DFT results

According to DFT (r2SCAN), Pt3Ge5 (No. 14) (treated as non-magnetic) has a density of 10.99 g/cm³, a cohesive energy of 4.93 eV/atom and a states at Fermi level of 0.348 per eV per atom.
According to DFT (r2SCAN), SnSrC (No. 71) has a density of 4.82 g/cm³, an energy above competing phases of 12 meV/atom, a cohesive energy of 4.74 eV/atom and a states at Fermi level of 0.25 per eV per atom.
According to DFT (r2SCAN), Ga2HfTaN5 (Cm) has a density of 8.45 g/cm³, an energy above competing phases of 107 meV/atom and a cohesive energy of 5.93 eV/atom.
According to r2SCAN+rVV10, TiCoLa2S5 (No. 58) has a density of 4.98 g/cm³, an energy above competing phases of 40 meV/atom and a cohesive energy of 5.65 eV/atom.
At the r2SCAN+rVV10 level, RuCaSb2Te6 (No. 26) shows a density of 6.38 g/cm³, an energy above competing phases of 91 meV/atom, a cohesive energy of 3.43 eV/atom and a states at Fermi level of 0.07 per eV per atom.
According to DFT (r2SCAN), Zr3ScN5 (No. 63) has a density of 5.93 g/cm³, an energy above competing phases of 27 meV/atom and a cohesive energy of 6.87 eV/atom.
At the DFT (r2SCAN) level, MoPtCu2O6 (No. 13) (treated as non-magnetic) shows a density of 6.33 g/cm³ and a cohesive energy of 4.74 eV/atom.
At the DFT (r2SCAN) level, PdTi2O6 (P42/mnm) (no spin) shows a density of 5.23 g/cm³ and a cohesive energy of 5.73 eV/atom.
At the SCAN level, BaAl2O4 (P6322) shows a density of 4.09 g/cm³. Measurements on BaAl2O4 (P63) find a density of 3.99 g/cm³.
At the DFT (r2SCAN) level, Co3MoN4 (R3m) shows a density of 7.34 g/cm³, an energy above competing phases of 144 meV/atom, a cohesive energy of 4.91 eV/atom and a states at Fermi level of 0.19 per eV per atom.
According to DFT (r2SCAN), BaGdO (P4/nmm) has a density of 4.94 g/cm³, a cohesive energy of 4.97 eV/atom and a states at Fermi level of 0.48 per eV per atom.
According to DFT (r2SCAN), Cu2RuO5 (P2/m) has a density of 6.26 g/cm³, an energy above competing phases of 37 meV/atom, a cohesive energy of 4.36 eV/atom and a states at Fermi level of 0.23 per eV per atom.